Crystal; Case; Method; Remark; Result
interstitially dissolved carbon at the asymmetric 86° boundary between (8 -9 1 5) and (4 -3 -1 -15) facing planes in hcp ruthenium; site ranked 3 of 84 by stability with a machine-learned interatomic potential (1 = most stable), 0.97 solute atoms/nm²; RPBE; not checked against measurements; segregation energy relative to the most stable bulk Ru site (negative = bound) -1.19 eV
gaseous CoCl2Br⁻; quartet, anion of: bromodichlorocobalt; ωB97X-D3(BJ); -; zero-point energy correction 0.075 eV
Pnma Rh2Si(010) roughened by a half-monolayer strip of its own atoms between two straight steps; step separation ~14.7 Å, 161 Å² surface supercell; r2SCAN + Boltzmann transport; this method missed its lab check on pure metals; "non-specularity 1 − p of electron scattering (0 if specular) 0.702; resistivity size-effect coefficient per surface, Δρ × t, thick-film limit, average over current directions 16.50 μΩ cm nm; thick-film resistivity increase times thickness per surface for current along [100], parallel to the steps 21.68 μΩ cm nm; excess resistivity–thickness product per surface in the thick-film limit, with current along [001] normal to the step edges 11.34 μΩ cm nm"
clean molybdenum (110) surface; "reaction SiH2(NEt2)2 → C8H21N2Si* + H* (by C-H scission; SiH2(NEt2)2 = bis(diethylamino)silane), surface cell area 1.12 nm²"; rev-vdW-DF2//r2SCAN+rVV10; "r2SCAN+rVV10 missed its lab check on barriers; crowded by its periodic images"; surface reaction barrier starting from the adsorbed state 0.66 eV
Mg_Ti–V_O pair at a (100)-oriented 180° domain wall of tetragonal PbTiO3; biaxially clamped to SrTiO3 along a and b, one defect of charge 0 per 65 Å² of wall, on sites (0.5, 0.5, 0.5) and (0.5, 0.5, 0) of the nonpolar prototype cell, wall translated as a flat plane; r2SCAN+rVV10; not checked against measurements; total barrier to moving the same area of domain wall with no defect present 0.317 eV
H–Si(100)(2×1) with one Si–H bond per dimer atom; band of the bend of SiH bonded to three Si (2 modes per cell) at the reacting site before the step Si-H* + HfCl4 → Si-Cl* + HfHCl3, 1.2 nm² surface cell; PBEsol; "not checked against measurements; rough, from few k-points"; IR intensity per cell summed over both in-plane directions 580 km/mol
gaseous Zr(SMe)4; name: tetrakis(methanethiolato)zirconium; ωB97M-V//ωB97X-D3(BJ); -; "cation energy change on optimisation from the neutral molecule's geometry -0.71 eV; energy of the relaxed anion relative to the anion at the neutral geometry -0.50 eV"
ferroelectric orthorhombic O2Zr; In-for-Zr substitution; DD-RSH-CAM; -; "dNN(In–O) at q = +1 2.02 Å; displacement of In from the lattice site in charge state +1 0.29 Å; dNN(In–O) at q = -1 2.09 Å; displacement of In from the lattice site in charge state -1 0.05 Å"
Si on W's site in free-standing monolayer 2H-WS2; -; rev-vdW-DF2; such values missed their lab check; "E(−1/−2) - E_VBM 1.81 eV; E_CBM - E(−1/−2) 0.05 eV; CTL (-1/-2) w.r.t. vacuum -4.11 eV"
a-SiO2 (4.1 OH/nm²); "reaction O-H* + Mo(C6H6)2 → O-Mo(C6H6)(C6H6·H)* at a full inhibitor layer of (dimethylamino)trimethylsilane (bound by SiMe3(NMe2) + H* → SiC3H9* + C2H7N; 2.8 per nm²), less one molecule per cell,, A = 1.45 nm², P = 10 Pa"; transition-state theory on optB88-vdW//r2SCAN+rVV10; "not checked against measurements; a structure isn't fully relaxed; one patch of a glass that a learned potential made; the slab has a lower form; with estimated vibrations"; log10 of the one-way (forward) rate per site in s⁻¹ at 250 °C, with no reverse reaction -11.4
Si(001) surface with a 2×1 surface unit cell and Cl termination; "reaction P(SiH3)3(g) + Cl* → P(SiH3)2* + SiH3Cl(g) (exchange with a surface group; the two bonds swap partners) at a surface Ge atom next to Ge, 2.36 nm² supercell"; transition-state theory on rev-vdW-DF2//r2SCAN+rVV10; not checked against measurements; "log10 r (r in s⁻¹ per free site), from the gas phase at 1 Torr and 400 °C -6.8; log10 r (r in s⁻¹ per free site), from the gas phase at 1 Torr and 600 °C -5.5; log10 r (r in s⁻¹ per free site), from the gas phase at 1 Torr and 800 °C -4.7; log10 r (r in s⁻¹ per free site), from the gas phase at 1 Torr and 1000 °C -4.1; log10[k(400 °C)/s⁻¹], starting from the adsorbed state 2.5; log10[k(600 °C)/s⁻¹], starting from the adsorbed state 4.1"
the gas-phase dissociation MoO2(NH2) → MoO2 + NH2; -; PBE0-D3(BJ)//ωB97X-D3(BJ); not checked against measurements; energy required to break the bond at T = 0 K 4.13 eV
H-covered 4H-SiC(000-1); reaction SiHCl(g) + H* → SiH2Cl* (insertion in a surface bond) at a surface C atom, 0.98 nm² cell; r2SCAN+rVV10; not checked against measurements; "adsorption energy before reaction (negative if bound) -0.41 eV; E_rxn (product vs. separated reactants) -2.65 eV"
HfO2/SiO2/strained-Si0.75Ge0.25(001) stack (Si in-plane lattice parameter); "O atom (bonded to 2 Si at 1.65 to 1.66 Å with an angle of 148°; 1.7 Å from the defect's centre; 0.1 Å into the Si0.75Ge0.25 from the Si0.75Ge0.25/SiO2 interface at the channel's upper face) at a Si dangling bond (backed by one Ge, one O and one Si) (charge 0; spin moment 1 μB; 0.6 Å into the Si0.75Ge0.25 from the Si0.75Ge0.25/SiO2 interface at the channel's upper face) in a stack"; r2SCAN ΔSCF on HSE06 geometries; "atoms' shifts narrowly missed their lab check; one small model of the interface; the alloy is an ordered stand-in; the mean of any spin-split line"; O 1s BE shift vs. the same atom without the defect -0.15 eV
CCCHCHCHCHCO/Cu(111) adsorption system; -; rev-vdW-DF2; -; "q_ads (Bader) -0.90 e; work-function difference between the surface with and without the adsorbate, one adsorbate per 0.9 nm² -0.81 eV; upper end of the adsorbate's harmonic vibrational spectrum 3072 cm^-1"
a-InGaZnO4 at a low density of 5.53 g/cm³; "O atom (bonded to 2 In and 1 Zn; 2.96 Å from the defect) at an O vacancy holding one H (charge -1; as H on metal; the missing O was bonded to 4 In; nearest metals In at 1.9 Å, In at 2.0 Å, In at 2.5 Å, In at 2.7 Å and Ga at 3.6 Å)"; r2SCAN; "such values missed their lab check; a learned potential made the glass; metals trap two of the electrons, and in HSE06 such forms are almost never as stable as charge +1; includes a lasting rearrangement of the glass"; "NQCC C_Q for ¹⁷O 5.08 MHz; EFG tensor asymmetry 0.48"